GeSi5 [I-4m2], (100) surface, 3.9 Å film, hydrogen-capped by WC → EA 3.0 eV
HgMg₂SeTe₂(100) surface [Imm2], 9.0 Å slab by PBEsol → EA 4.0 eV
HfMoN₂(112̄0) surface [P6̄m2], 5.9 Å slab by PBE → vacuum work function 3.5 eV
ordered Si₀.₁₂₅Ge₀.₈₇₅ [P4̄3m] by PBEsol (remark: doubtful: the result may have an error that comes from the set-up or the analysis) → average nearest-neighbor distance 2.426 Å